crystal & case & method & remark & result \\
\hline
(La, Ga) co-substituted perovskite SrTiO3 (2 La on Sr sites and 2 Ga on Ti sites per 8 formula units) & one quasi-random cell, stress-free, space group Amm2, pseudocubic axes a ≤ b ≤ c, single domain at 0 K and fixed strain & r2SCAN+rVV10 with PBEsol's Born charges and ε∞ & this method missed its lab check; a very soft mode makes the permittivity uncertain along one axis; functionals disagree over twofold along one direction; functionals disagree on whether it's polar; the cell is polar, so this may be a frozen ferroelectric's response; its symmetry isn't settled; omits the quantum motion that keeps real SrTiO3 non-polar & smallest eigenvalue of the static dielectric tensor 134; principal static dielectric constant ε2 (ε1 ≤ ε2 ≤ ε3) 217; maximum static dielectric eigenvalue ε_max 3170 \\
(Ta, N) co-substituted perovskite SrTiO3 (1 Ta on Ti sites and 1 N on O sites per 8 formula units) & lowest-energy configuration found, zero stress, space group P1, pseudocubic axes a ≤ b ≤ c, single-domain response at 0 K and constant strain & LDA & the same calculation in r2SCAN+rVV10 missed its lab check; a very soft mode makes the permittivity uncertain along one axis; the cell is polar, so this may be a frozen ferroelectric's response; omits the quantum motion that keeps real SrTiO3 non-polar & smallest eigenvalue of the static dielectric tensor 187; principal static dielectric constant ε2 (ε1 ≤ ε2 ≤ ε3) 342; maximum static dielectric eigenvalue ε_max 443 \\
rutile TiO2 & (110) film at -0.5% biaxial strain, space group Imma, the ideal rutile cell's axes a ≤ b, single domain at 0 K and fixed strain & r2SCAN+rVV10 with PBEsol's Born charges and ε∞ & this method missed its lab check; its symmetry isn't settled; undoped rutile TiO2 comes out much too soft & smallest eigenvalue of the static dielectric tensor 146; principal static dielectric constant ε2 (ε1 ≤ ε2 ≤ ε3) 295; maximum static dielectric eigenvalue ε_max 297 \\
BaTiO3 perovskite (1 Ba_Ti + 1 O vacancy per 8 f.u.) & single-domain Cm phase, lowest-energy configuration sampled, clamped at its stress-free lattice, 0 K, pseudocubic axes ordered a ≤ b ≤ c & LDA & the same calculation in r2SCAN+rVV10 missed its lab check; the cell is polar, so this may be a frozen ferroelectric's response; its symmetry isn't settled & smallest eigenvalue of the static dielectric tensor 18.4; principal static dielectric constant ε2 (ε1 ≤ ε2 ≤ ε3) 60.2; lower bound on the highest principal static permittivity 77 \\
rutile-based superlattice of TiO2 and SiO2 layered parallel to the (110) plane & 3 and 1 cation planes in turn, stress-free, space group Pmma, the ideal rutile cell's axes a ≤ b, single domain at 0 K and fixed strain & PBEsol & the same calculation in r2SCAN+rVV10 missed its lab check; functionals give different space groups; undoped rutile TiO2 comes out much too soft & smallest eigenvalue of the static dielectric tensor 47.2; principal static dielectric constant ε2 (ε1 ≤ ε2 ≤ ε3) 77.3; maximum static dielectric eigenvalue ε_max 1270 \\
TiO2 in the rutile structure with N on 1 of the O sites and H on 1 of the interstitial sites in 8 formula units & T = 0 K, single domain, strain fixed at the zero-stress geometry, most favorable configuration found, SG Cm, ideal rutile cell axes, a ≤ b & LDA & the same calculation in r2SCAN+rVV10 missed its lab check; undoped rutile TiO2 comes out much too soft & smallest eigenvalue of the static dielectric tensor 143; principal static dielectric constant ε2 (ε1 ≤ ε2 ≤ ε3) 193; maximum static dielectric eigenvalue ε_max 246 \\
LaYbO3 perovskite & monodomain Pnma crystal, T = 0 K, strain clamped at the stress-free state, pseudocubic axes with a ≤ b ≤ c & r2SCAN+rVV10 with PBEsol's Born charges and ε∞ & - & smallest eigenvalue of the static dielectric tensor 26.2; principal static dielectric constant ε2 (ε1 ≤ ε2 ≤ ε3) 29.5; maximum static dielectric eigenvalue ε_max 34.7 \\
rutile TiO2 with 2 Ga for Ti and 1 Mo for Ti in 8 formula units & lowest arrangement found, stress-free, space group Imm2, the ideal rutile cell's axes a ≤ b, single domain at 0 K and fixed strain & PBEsol & the same calculation in r2SCAN+rVV10 missed its lab check; the cell is polar, so this may be a frozen ferroelectric's response; undoped rutile TiO2 comes out much too soft & smallest eigenvalue of the static dielectric tensor 27.8; principal static dielectric constant ε2 (ε1 ≤ ε2 ≤ ε3) 66.0; maximum static dielectric eigenvalue ε_max 197 \\
SmScO3 perovskite & monodomain Pnma crystal, T = 0 K, strain clamped at the stress-free state, pseudocubic axes with a ≤ b ≤ c & PBEsol & - & smallest eigenvalue of the static dielectric tensor 22.6; principal static dielectric constant ε2 (ε1 ≤ ε2 ≤ ε3) 26.3; maximum static dielectric eigenvalue ε_max 26.6 \\
GdScO3 perovskite & (001) film coherently strained by -2% in plane, P21/m, pseudocubic frame with a ≤ b, monodomain at 0 K and fixed strain & LDA & not checked against measurements & smallest eigenvalue of the static dielectric tensor 19.4; principal static dielectric constant ε2 (ε1 ≤ ε2 ≤ ε3) 25.9; maximum static dielectric eigenvalue ε_max 27.3 \\
Be-alloyed rock-salt MgO containing 4 Be in place of Mg per 16 formula units & 1 SQS cell, unstressed, sp. gr. P1, apc ≤ bpc ≤ cpc, monodomain, 0 K, const. strain & r2SCAN+rVV10 with PBEsol's Born charges and ε∞ & this method missed its lab check; r2SCAN+rVV10 misses the rise in permittivity seen in real (Be,Mg)O films & smallest eigenvalue of the static dielectric tensor 8.69; principal static dielectric constant ε2 (ε1 ≤ ε2 ≤ ε3) 9.09; maximum static dielectric eigenvalue ε_max 11.0 \\
Dy-doped anatase TiO2 with 2 Dy substituting for Ti and 1 oxygen vacancy per 8 formula units & lowest-energy arrangement identified, zero stress, space group P1, ideal anatase setting with a ≤ b, monodomain, clamped (constant-strain) response at 0 K & LDA & the same calculation in r2SCAN+rVV10 missed its lab check; the anatase cell is probably only metastable; the anatase cell is partly reconstructed & smallest eigenvalue of the static dielectric tensor 14.9; principal static dielectric constant ε2 (ε1 ≤ ε2 ≤ ε3) 20.8; maximum static dielectric eigenvalue ε_max 24.2 \\